First-principles data

## Fr$_2$ScAgCl$_6$ [Fm$\bar{3}$m]
r2SCAN+SOC results
remark: doubtful: it includes the strain energy of another functional's geometry
energy of formation: -2.1 eV/atom

## Zr$_2$TiCu [P4/mmm]
PET-MAD-S 1.6 (machine-learned potential) results
energy of formation: 0.0 eV/atom

## Fe$_5$Co$_3$NiPd [Cm]
MACE-MPA-0 (machine-learned potential) results
energy of formation: 0.0 eV/atom

## MgNi$_2$Cu$_3$ [R$\bar{3}$m]
MACE-MPA-0 (machine-learned potential) results
energy of formation: 0.0 eV/atom

## Sr2PdAg3Zn4 [P-4m2]
TM results
remark: doubtful: it includes the strain energy of another functional's geometry
energy of formation: -0.2 eV/atom

## RaBiO2I [Cmcm]
PBEsol results
energy of formation: -1.9 eV/atom

## PtNi$_3$Si$_4$ [P2$_1$/m]
LDA results
remark: doubtful: it includes the strain energy of another functional's geometry
energy of formation: -0.6 eV/atom

## MnSnSe$_4$ [P2/m]
r²SCAN results
remark: doubtful: it includes the strain energy of another functional's geometry
energy of formation: -0.5 eV/atom

## ScZr$_2$NbC$_4$ [Imma]
HSE06 results
energy of formation: -0.8 eV/atom

## Sr$_6$SeTe$_5$ [C2/m]
r²SCAN results
energy of formation: -2.1 eV/atom

## InGaAl4N2P4 [Cm]
PBEsol results
energy of formation: -0.5 eV/atom

## Mg$_2$NiCoSb$_2$ [Ibam]
PBEsol results
energy of formation: -0.3 eV/atom

## Rb$_3$TiCl$_6$ [R$\bar{3}$]
PET-OMat-S (machine-learned potential) results
energy of formation: -2.0 eV/atom

## ZrNbTe4 [C2/m]
r²SCAN results
remark: doubtful: it includes the strain energy of another functional's geometry
energy of formation: -0.8 eV/atom

## Sc3Ir2Co [Cmmm]
HSE06 results
remark: doubtful: it includes the strain energy of another functional's geometry
energy of formation: -1.0 eV/atom

## As9SeS5 [Cm]
MACE-MPA-0 (machine-learned potential) results
remark: doubtful: it includes the strain energy of another functional's geometry
energy of formation: 0.0 eV/atom

## Cs$_4$OBr$_2$ [I4/mmm]
r²SCAN results
energy of formation: -1.7 eV/atom

## PdSeO$_3$ [P2$_1$/m]
mBEEF results
remark: doubtful: it includes the strain energy of another functional's geometry
energy of formation: -0.8 eV/atom

## BeHgS$_2$ [I$\bar{4}$2d]
PBEsol results
energy of formation: -0.6 eV/atom

## NiCu$_4$Al$_2$ [R3m]
HSE06 results
remark: doubtful: it includes the strain energy of another functional's geometry
energy of formation: -0.1 eV/atom

## In6AlP2As5 [R3m]
PBEsol results
energy of formation: -0.2 eV/atom

## Ca$_2$ZnCdP$_2$ [P2/m]
HSE06 results
energy of formation: -0.8 eV/atom

## Mg$_4$VO$_5$ [I4/m]
optB88-vdW results
remark: not the ground state; doubtful: it includes the strain energy of another functional's geometry
energy of formation: -2.8 eV/atom

## WSnS$_4$ [Cm], two-dimensional crystal, layer count 1
LDA results
remark: doubtful: it includes the strain energy of another functional's geometry
energy of formation: -0.4 eV/atom